Simulation summary

We ran LAK on r2SCAN geometries on an O atom (bonded to 3 In and 1 Zn at 1.97 to 2.37 Å) in low-density amorphous InGaZnO4 (4.75 g/cm³) (defect-free, quenched sample 6) (remark: such values missed their lab check; a learned potential made the glass) and found that its C_Q (e²qQ/h) of ¹⁷O is 2.63 MHz.